Calculated properties

- interstitial C at the Al₃Sc(111)/O-terminated α-quartz SiO₂(0001) interface, most stable interstitial site that displaces no host atom, one solute atom per 0.87 nm², matched at 3:4 surface cells, rotated by 30°, SiO2 strained by 1.7% and 1.7%: r²SCAN (remark: not checked against measurements; an idealized interface, with no sites tried inside the SiO2; the partner has distorted; may depend strongly on the coverage; a lower structure may exist) segregation energy from an interstitial site in bulk Al3Sc (negative if bound) -1.27 eV